compound; system; functional; result
gaseous In(iPr)3⁻; doublet, anion of: triisopropylindium; ωB97X-D3(BJ); "In-C distance (center to ligand) 2.243 Å; smallest C-In-C angle 107 degrees; largest C-In-C angle 109 degrees"
gaseous InMe2(NiPr2); name: (diisopropylamido)dimethylindium; ωB97X-D3(BJ); "In-C distance (center to ligand) 2.142 Å; In-N distance 2.026 Å; C-In-C angle 127 degrees; smallest C-In-N angle 112 degrees; largest C-In-N angle 120 degrees"
gaseous InMe2Cl; name: chlorodimethylindium; ωB97X-D3(BJ); "In-C distance (center to ligand) 2.126 Å; In-Cl distance 2.360 Å; C-In-C angle 139 degrees; C-In-Cl angle 110 degrees"
gaseous InMeCl⁻; singlet, anion of: chloro(methyl)indium; ωB97X-D3(BJ); "In-C distance 2.265 Å; In-Cl distance 2.575 Å; C-In-Cl angle 92 degrees"
gaseous InEt2(hmds); name: (bis(trimethylsilyl)amido)diethylindium (INCA-1); ωB97X-D3(BJ); "In-C distance (center to ligand) 2.144 Å; In-N distance 2.083 Å; C-In-C angle 135 degrees; C-In-N angle 112 degrees"
gaseous InMe2I; -; PBE0-D3(BJ); "In-C distance (centre to ligand) 2.139 Å; In-I distance (centre to ligand) 2.706 Å; intrinsic atomic orbital charge on the central In 0.86 e; Bader charge on the central In 1.21 e"
gaseous InMe2(OH); name: hydroxodimethylindium; ωB97X-D3(BJ); "In-C distance (center to ligand) 2.139 Å; In-O distance 2.006 Å; C-In-C angle 137 degrees; smallest C-In-O angle 110 degrees; largest C-In-O angle 114 degrees"
gaseous In(CF3)3; -; PBE0-D3(BJ); "In-C distance (centre to ligand) 2.219 Å; intrinsic atomic orbital charge on the central In 0.83 e; Bader charge on the central In 1.32 e"
gaseous InMe2(dmae); name: (2-dimethylaminoethoxo)dimethylindium; ωB97X-D3(BJ); "In-C distance (center to ligand) 2.148 Å; In-O distance 2.060 Å; In-N distance 2.352 Å; C-In-C angle 130 degrees; C-In-N angle 104 degrees; smallest C-In-O angle 111 degrees"
gaseous In(vinyl)2⁺; singlet, cation of: divinylindium; ωB97X-D3(BJ); "In-C distance (center to ligand) 2.062 Å; C-In-C angle 179 degrees"
gaseous InMeI2⁻; doublet, anion of: diiodo(methyl)indium; ωB97X-D3(BJ); "In-C distance 2.198 Å; In-I distance (center to ligand) 2.782 Å; smallest C-In-I angle 105 degrees; largest C-In-I angle 106 degrees; I-In-I angle 107 degrees"
gaseous InMe2(acac)⁺; doublet, cation of: (acetylacetonato)dimethylindium; ωB97X-D3(BJ); "In-C distance (center to ligand) 2.100 Å; In-O distance (center to ligand) 2.314 Å; C-In-C angle 157 degrees; C-In-O angle 99 degrees; O-In-O angle 76 degrees"